DFT results

We ran r2SCAN+rVV10 on monoclinic Ag2MnV2Te6 in C2/m, monoclinic and found that its heat of formation is -0.32 eV per atom. When K2AuBr7 in I4/mmm is calculated with r2SCAN+rVV10, the heat of formation is -0.84 eV per atom.